a single Au adatom on the Cu(110) surface was studied in RPBE (remark: the same calculation in r2SCAN+rVV10 missed its lab check on metal adatoms), where its adsorption energy relative to the free atom (negative = bound) equals -2.838 eV. the gas-phase dissociative ionization e⁻ + ZnH(NHtBu) → Zn(NHtBu)⁺ + H + 2 e⁻ was studied in CCSD(T)//ωB97X-D3(BJ) (remark: not checked against measurements), where its thermochemical threshold at 0 K equals 10.81 eV. Within r2SCAN molecular dynamics, the recoil ejection of AlF3 from the surface of fluorinated α-Al2O3(0001), 15.3 F nm⁻² in bridging sites (kick along the outward normal to the group AlF3 as a whole with ligands that it shared with its neighbours, which has 3 Al-O and 3 F-Al bonds to the surface and whose Al lies 0.84 Å below the highest atom, 1.37 nm² cell at 0 K, one trajectory after a recoil of 6.572 eV) (remark: may be off, as the trajectory didn't conserve energy well) is found to have an upward displacement of the AlF3 after 15.09 fs of 0.53 Å, an upward displacement of the AlF3 after 37.54 fs of 1.04 Å, an upward displacement of the AlF3 after 79.54 fs of 1.52 Å, an upward displacement of the AlF3 after 145.54 fs of 2.01 Å and an upward displacement of the AlF3 after 223.53 fs of 2.51 Å. Within transition-state theory on rev-vdW-DF2//r2SCAN+rVV10, the etch step (*N)2(*NH)SiF + HCl(g) + NH3(g) → (*N)2SiClF···*NH2 + NH3(g) (HCl adding across the Si-N back bond (to *NH), with NH3 as the proton's relay) on β-Si3N4(0001) with 6.0 NH2 and 6.0 NH per nm² (1.50 nm² cell) (remark: r2SCAN+rVV10 missed its lab check on barriers; a higher saddle may lie on the way; a proton is already shared or passed in the adsorbed state; the saddle covers only a later part of the step) is found to have a log10 of the rate constant in s⁻¹ for passage from the adsorbed state through the TS at 25 °C of -32.7, a log10 of the rate constant in s⁻¹ for passage from the adsorbed state through the TS at 250 °C of -13.3 and a log10 of the rate constant in s⁻¹ for passage from the adsorbed state through the TS at 600 °C of -2.9. the F-43m phase of InAs with Hg-for-In substitution at 6.25% of the In positions (doping level 1.1×10²¹ cm⁻³) (periodic array of neutral dopants, at the undoped r2SCAN+rVV10 lattice) was studied in DFT-r2SCAN (remark: not checked against measurements), where its direction-averaged linear strain of the lattice at zero stress equals -0.036 %, its Δa/a per unit doping concentration equals -0.32 Å³ and its calculated strain-induced band-gap shift (dopant lattice strain only) equals 0.006 eV. Within r2SCAN+rVV10, iridium on the cadmium site (IrCd) in wurtzite CdSe (remark: the spin is unsure) is found to have a number of unpaired electrons (q = +2) of 1, a number of unpaired electrons (q = 0) of 3, an on-site magnetic moment of Ir in the +2 charge state, integrated over the PAW sphere of 0.51 μ_B and an on-site magnetic moment of Ir in the 0 charge state, integrated over the PAW sphere of 1.77 μ_B. Ga on Zr's site next to N on O's site in monoclinic ZrO2 [P21/c] (charge +1, spin 1/2, on the O site with 3 Zr at a mean 2.09 Å, about C1 symmetry, nucleus: Zr with 7 O at 2.01 to 2.38 Å and 1 N at 2.95 Å, 2.95 Å from the atom with the most spin) was studied in r2SCAN on HSE06 geometries (remark: this charge is never the stable one; the isotropic part is numerically unsure by about 3 MHz; the isotropic part lacks core polarization; in a test radical the isotropic part was over 25% off the all-electron value), where its isotropic hyperfine parameter a for zirconium-91 equals -4.66 MHz. Within r2SCAN on HSE06 geometries, hafnium on the lanthanum site adjacent to a lanthanum vacancy (HfLa–VLa) in A-type La2O3 (charge -1, spin 1/2, about C1 symmetry, nucleus: O with 1 O at 2.20 Å and 5 La at 2.50 to 2.86 Å, with the most spin) (remark: this charge is never the stable one; not fully relaxed; in a test radical the isotropic part was over 25% off the all-electron value) is found to have a ¹⁷O isotropic hyperfine coupling constant of -110 MHz and an electron–nuclear dipolar coupling constant T for ¹⁷O (A∥ = A_iso + 2T) of -79.1 MHz. Within DFT-r2SCAN, N_O at the (101) twin boundary in monoclinic HfO2 (substituting for O 3.2 Å from the boundary plane, charge -1, one solute atom per 0.82 nm²) (remark: not checked against measurements; no finite-size charge correction) is found to have an E_seg relative to a substitutional site in bulk HfO2 (negative if bound) of 0.03 eV. gaseous GeMe2F2 (name: difluorodimethylgermane) was studied in G0W0@ωB97X-D3(BJ)//ωB97X-D3(BJ) (remark: not checked against measurements), where its vertical ionization energy from occupied level 12 (counted from the HOMO, degenerate levels as one) equals 23.2 eV, its vertical ionization energy from occupied level 13 (counted from the HOMO, degenerate levels as one) equals 23.8 eV and its vertical ionization energy from occupied level 14 (counted from the HOMO, degenerate levels as one) equals 35.9 eV. Within HISS, Fe on Ga's site with added H near the interface of Si3N4 on the polar faces of GaN (3.2 Å into the GaN from interface 1, the Ga face, (0001), of GaN against Si3N4) (remark: one site in one model; shallow levels aren't counted; its depth differs with its charge) is found to have a stable defect charge at EF − EV = 0, with EV that of GaN of 1 e and a stable defect charge state at EF = EC of GaN of 0.00 e. aqueous-phase Si–N bond cleavage by H2O in the silicon nitride model cluster Si(OH)3-NHSiH3 (6 further explicit waters, in pure water, associative path) was studied in r2SCAN-D4/SMD//B3LYP-D4 (remark: this method missed its lab check; ωB97M-V's Si-N barriers are far below those from measured etch rates), where its ΔG‡(25 °C, largest rise from reactants or any earlier minimum) equals 59.8 kJ/mol and its log10(k_Eyring/s⁻¹) per bond at 25 °C in pure water equals 2.3. Within rev-vdW-DF2, hydrogen adatom on the Rh(111) surface precovered with 1.9 hfac per nm² (1.57 nm² cell, hfac: hexafluoroacetylacetonate) is found to have a net charge of the adsorbed species by Bader analysis of -0.13 e, a ΔΦ (after minus before adsorption) of 0.00 eV and a highest harmonic vibrational frequency of the adsorbate of 1130 1/cm. Sc(acac)3 adsorbed on Al/Sc-terminated Al3Sc(111) precovered with 6.9 H per nm² (2.03 nm² cell, acac: acetylacetonate) was studied in rev-vdW-DF2 (remark: the search may have missed a lower arrangement of the layer), where its minimum adsorbate–surface Sc–Al distance equals 3.09 Å, its minimum adsorbate–surface C–Sc distance equals 2.46 Å, its minimum adsorbate–surface O–Al distance equals 1.87 Å, its minimum adsorbate–surface C–Al distance equals 2.14 Å, its minimum adsorbate–surface O–Sc distance equals 2.24 Å and its longest C–C bond in the adsorbed species equals 1.53 Å. Within TASK, Zn on Al's site near the interface of amorphous Al2O3 on amorphous InGaZnO4 (2.0 Å into the amorphous Al2O3 from interface 2, at a site bonded to 4 O) (remark: one site in one model; involves a charge at which the stack's own anions bond to each other; not converged with the cell's size; the same calculation in HSE06 missed its lab check) is found to have an effective U for charge state 0 of 0.57 eV. Within DFT-r2SCAN, germanium on the gallium site adjacent to indium on the gallium site (GeGa–InGa) in monoclinic Ga2O3 (charge +1, on the Ga site with 4 O at 1.84 to 1.87 Å and the Ga site with 6 O at 1.94 to 2.07 Å) is found to have a Bader charge of one O atom 0.9 Å from the defect center of -1.30 e, an O Bader charge averaged over 2 atoms located 2.3 Å from the center of the defect of -1.29 e, a Bader charge of one O atom 2.4 Å from the defect center of -1.30 e, a Bader charge of one Ga atom 2.8 Å from the defect center (lower value of the 2 types at that distance) of 1.92 e, a net Bader charge of one gallium atom located 2.8 Å from the center of the defect, for the higher-valued of 2 kinds of site there of 2.00 e and a Bader charge of one O atom 2.9 Å from the defect center of -1.29 e. Within DFT-r2SCAN, an O atom (bonded to 1 In and 2 Ga at 1.83 to 2.12 Å) in a-In–Ga–Zn–O with cation ratio In:Ga:Zn = 1:4:1 (defect-free, quenched sample 3) (remark: such values missed their lab check; a learned potential made the glass) is found to have a ¹⁷O quadrupole coupling constant (C_Q) of 5.72 MHz and a quadrupole asymmetry parameter η of 0.38. the reaction Ru(C2H5)Cp(CO)2* + O* → Ru(C2H5)(CO)2* + cyclo[CH(O)CHCHCHCH]* on Ru(0001) precovered with 7.5 O per nm² (1.59 nm² cell) was studied in harmonic transition-state theory on optB88-vdW//rev-vdW-DF2 (remark: the same calculation in rev-vdW-DF2 missed its lab check on clean surfaces' barriers; an adsorbed state may be short-lived; the barrier may be far too high, as the path may not begin at the reactant's lowest pose; the barrier may be too low, as DFT didn't follow the whole path; DFT didn't follow the whole path; may be too fast, as any rise to the separated fragments isn't counted), where its log10 of the forward rate constant in s⁻¹ at 200 °C, per site at unit coverages equals -15.9, its log10 of the forward rate constant in s⁻¹ at 300 °C, per site at unit coverages equals -10.6 and its log10 of the forward rate constant in s⁻¹ at 400 °C, per site at unit coverages equals -6.9. Within r2SCAN with half a core hole, an O atom (neighbours Ga at 1.85 Å (which has 4 O), In at 2.08 Å (5 O), In at 2.31 Å (5 O); 2.19 Å from the defect) at an O vacancy (charge +2; the missing O was bonded to 2 In and 2 Ga; nearest metals In at 2.1 Å, Ga at 2.2 Å, In at 2.2 Å, Ga at 2.5 Å and Ga at 3.7 Å) in a-In-Ga-O (cation ratio In:Ga = 2:1) (1 eV broadening, energy scale calibrated to ZnO's measured peak) (remark: not checked against measurements; a learned potential made the glass) is found to have a σ_peak (O K-edge absorption, 1st of 3 peaks) of 1.12 Mb, an oxygen K-edge photoabsorption cross section at peak 2 of 3 of 0.90 Mb and an oxygen K-edge X-ray absorption cross section at peak 3 of 3 of 0.45 Mb. Within rev-vdW-DF2 with HSE06 band edges, Sr on Mg's site in MgZnSe2 [P-4m2] (an ordered alloy, with the pure elements as reservoirs) (remark: not converged with the cell's size; not checked against measurements) is found to have a defect formation enthalpy with the Fermi energy at midgap of -0.11 eV and a stable charge state q at midgap EF of 0.00 e. MoSi2 [P6222] (C40 structure, in tension along [10-10], other stresses relaxed) was studied in DFT-r2SCAN (remark: treated as a metal, though r2SCAN gives it a small gap), where its effective elastic modulus of the slowest sound wave at tensile strain ε = 12.5% equals 24.7 GPa. An O atom (neighbours Ga at 1.98 Å (which has 5 O), Zn at 2.04 Å (4 O), In at 2.09 Å (5 O), In at 2.21 Å (6 O)) in a-In–Ga–Zn–O with cation ratio In:Ga:Zn = 2:3:1 (defect-free, quenched sample 8, 1 eV broadening, energy scale calibrated to ZnO's measured peak) was studied in r2SCAN with half a core hole (remark: such values missed their lab check; a learned potential made the glass), where its rising-edge energy at 0.25 Mb in the O K-edge absorption spectrum equals 531.37 eV, its intensity-weighted mean energy of the O K-edge absorption (528–548 eV) equals 539.25 eV, its O K-edge XAS peak position (1st of 2 peaks) equals 534.5 eV and its E_peak (O K-edge XAS, 2nd of 2 peaks) equals 540.3 eV. Within HSE06 on r2SCAN geometries, an In atom (bonded to 5 O; 3.75 Å from the defect) at an O vacancy with one H 2.5 Å away (charge -1; as H on metal; the missing O was bonded to 4 In; the metals nearest to the vacant site are In at 1.6 Å, In at 1.9 Å, In at 2.4 Å, In at 2.6 Å and Zn at 3.6 Å) in a-In-Zn-O (cation ratio In:Zn = 2:1) (remark: such values missed their lab check, which had only other elements; a learned potential made the glass; it may ionize in a larger cell; metals trap two of the electrons, and in HSE06 such forms are almost never as stable as charge +1; the sign means little, as η is near 1) is found to have a ¹¹⁵In nuclear quadrupole coupling constant (C_Q) of 171 MHz. Within rev-vdW-DF2, the band of the Si-O stretch of O bonded to Hf and Si (mixed with the symmetric Hf-O stretch of O bonded to Hf and Si; the higher in wavenumber of 2 such; one mode per cell) at the reacting site after the step O-H* + O-HfBr3* → (O)2HfBr2* + HBr (earlier: HfBr4 binds at O-H and loses Br as HBr) on a-SiO2 terminated by OH at an areal density of 4.1 nm⁻² (1.5 nm² cell) (remark: one small patch, and a learned potential made the glass; the product may have lower forms) is found to have a d_avg of the bonds involved in the stretching mode of 1.630 Å.